First-principles data

the copper-containing [1$\bar{1}$0] symmetric tilt boundary Σ11(332) in bcc molybdenum (1.07 solutes per nm² of boundary) was studied in r²SCAN (remark: this method missed its lab check), where its most negative segregation energy among the sites, from the most stable site in bulk Mo (negative = attractive) equals -1.10 eV.